First-principles data

- monoclinic NiNbO₄ (C2/m, no. 12): GGA-PBEsol K0 174 GPa
- tetragonal Mg₃MnO₄ (I4/mmm, no. 139): HSE06 (remark: not the ground state) volume per atom 9.8 Å^3/atom
- BaCdOSe (P63mc): DD-RSH-CAM computed largest energy gap near the Fermi level 3.309 eV, computed ε(lowest unoccupied) − ε(highest occupied) 3.309 eV
- tetragonal SnGe₄SiN₈ (I-4, no. 82): HSE06 cell length a 6.858 Å, lattice parameter c 6.885 Å
- (10-10) hexagonal Sc₆FeSe₂ surface (P-62m, no. 189), 6.3 Å film: HISS (remark: doubtful: it includes the strain energy of another functional's geometry) E_surf 0.57 J/m2
- AgCuAlInTe4 (I-4): SOGGA K0 53 GPa
- monoclinic Li₃AcAsP (C2/m, no. 12): GGA-PBEsol volume per atom 19.2 Å^3/atom
- (100) tetragonal CsRbH₂Cl₄ surface (I422, no. 97), 14.3 Å film: LDA (remark: doubtful: it includes the strain energy of another functional's geometry) E_surf 0.18 J/m2
- trigonal W₄Se₃Te₅ (P3m1, no. 156), substitutional arsenic impurity at the tellurium site (site 3 of 5), 1 in 15: rVV10 substitutional energy 0.44 eV
- (010) monoclinic HgSbTeI surface (Cm, no. 8), 10.6 Å film: HISS computed minimum direct band gap 1.619 eV
- (10-10) trigonal HfNi₃Zn₂ surface (P-3m1, no. 164), 10.8 Å film: r²SCAN nearest-neighbor distance averaged over all atoms 2.453 Å, separation of the film's two opposite outermost atomic planes 9.416 Å, shortest interatomic distance 2.343 Å
- tetragonal Zr₃Pt₅ (P4/mmm, no. 123), substitutional hafnium impurity at the zirconium site (14-fold site), 1 in 12: HSE06 substitutional energy -0.09 eV